[LAK on r2SCAN geometries] Cu-doped CdTe (F-43m, 4.5×10²⁰ cm⁻³, 3.12% of Cd sites substituted), periodic array of neutral dopants, at the undoped r2SCAN+rVV10 lattice, no spin-orbit coupling (remark: the same calculation in HSE06 missed its lab check; the mass is rough, as the band is strongly mixed): optical effective mass of holes m*_opt = 0.691 mₑ, unscreened plasma energy ħω_p = 0.949 eV
[TASK on r2SCAN geometries] AlSb (F-43m) with Cd on 3.12% of the Al sites (5.4×10²⁰ cm⁻³), periodic array of neutral dopants, at the undoped r2SCAN+rVV10 lattice, no spin-orbit coupling (remark: the same calculation in HSE06 missed its lab check): optical effective mass of holes m*_opt = 0.423 mₑ, unscreened plasma energy ħω_p = 1.32 eV